BrPb₂Sb [P3m1, #156] / DFT (PBE) / effective mass of electrons: 0.38 m_e